Computed values

Q: What does r2SCAN+rVV10 give for PtTcCl₆ (space group C2/m)?
A: The magnetization M is 0.00 Bohr magnetons per atom.

Q: What does PBEsol with Hubbard-I f levels give for Yb₃Al₂O₅F₂ (space group I4/mmm)?
A: The calculated Hubbard-I band gap, where it vanishes or is determined by a 4f level is 2.4 eV.

Q: What does r2SCAN+rVV10 give for Cs3Sb2Te3 (space group R3)?
A: The D_calc is 4.51 g/cm^3, the energy above the convex hull of competing phases is 64 meV atom⁻¹ and the cohesive energy (E_coh) is 2.72 eV/atom.

Q: What does r2SCAN+rVV10 give for botallackite (Cu₂(OH)₃Cl)?
A: The D_calc is 3.69 g/cm^3, the energy above the convex hull of competing phases is 6 meV atom⁻¹ and the cohesive energy (E_coh) is 3.74 eV/atom.
In the lab, it shows a density of 3.6 g/cm³ (botallackite, approximate).